{"compound": "Sc2HfN2", "space_group": "R-3m", "method": "r2SCAN", "bare Drude plasma energy [eV]": 2.32, "lowest principal unscreened plasma frequency [eV]": 1.59, "lowest plasmon energy [eV]": 14.59, "negative of the ratio of the real to the imaginary part of the permittivity at 633 nm": 0.25, "total solar absorptance of an opaque surface [%]": 43, "visible light transmittance of a 10 nm film [%]": 38}
{"compound": "cubic Mg₄Ir₇As₆", "space_group": "Im3̄m, cubic", "method": "r2SCAN", "bare Drude plasma energy [eV]": 2.77, "lowest plasmon energy [eV]": 21.36}
{"compound": "CePuPBr2", "space_group": "P3m1", "method": "r2SCAN+rVV10", "bare Drude plasma energy [eV]": 1.46, "lowest principal unscreened plasma frequency [eV]": 0.30, "lowest plasmon energy [eV]": 11.72, "total solar absorptance of an opaque surface [%]": 71, "visible light transmittance of a 10 nm film [%]": 74, "spectral extent of optical hyperbolicity [eV]": 0.00}